Simulation summary

When Y6CoO12 (No. 148) is calculated with optB88-vdW, the largest local spin magnetic moment μ_spin is 1.468 μB.